Crystal & System & Functional & Remark & Result \\
\hline
amorphous SiO$_{2}$ with 4.1 OH groups/nm² & O atom (in a molecule with no bond to the surface; bonded to H and C; accepting an H bond from O, donating an H bond to O) of intact adsorbed MeOH, surface coverage 0.69 nm⁻² & r2SCAN+rVV10 & one small patch, and a learned potential made the glass; the surface is metastable, as it has a lower form & oxygen–hydrogen bond length 0.97 Å; oxygen–carbon bond length 1.43 Å; H···A distance as acceptor A in O–H···A 1.61 Å; donated H-bond length (H···O) 1.86 Å; vertical position with respect to the top non-H surface atom prior to adsorption -0.9 Å \\
InGaZnO$_{4}$ in the amorphous state & O atom (bonded to 1 In, 1 Ga and 1 Zn; to 1 In, 1 Ga and 2 Zn without the defect; 3.89 Å from the defect) at an O vacancy holding one H (charge -1; as H on metal; the missing O was bonded to 1 In, 1 Ga and 2 Zn; nearest metals Zn at 1.9 Å, Zn at 2.1 Å, In at 2.7 Å, Ga at 2.7 Å and Zn at 3.1 Å) & DFT-r2SCAN & not checked against measurements; a learned potential made the glass; metals trap two of the electrons, and in HSE06 such forms are almost never as stable as charge +1; without the cell's charged background, about 0.2 eV higher per unit of positive charge; with the core hole its sign may differ & initial-state O 1s core-level binding energy shift relative to the O average in the defect-free film -0.52 eV; defect-induced initial-state shift in the O 1s binding energy of the same atom -0.39 eV \\
amorphous HfO$_{2}$ with 6.7 OH/nm² & methoxo(methyl)bis(methylcyclopentadienyl)hafnium adsorbed on a full inhibitor layer of aniline (bound by aniline + OH* → C6H6N* + H2O; 4.2 per nm²), less one molecule per cell,, supercell area of 1.19 nm² & rev-vdW-DF2//r2SCAN+rVV10 & not checked against measurements; one patch of a glass that a learned potential made & adsorption energy for molecular (undissociated) adsorption, negative if favorable -0.73 eV \\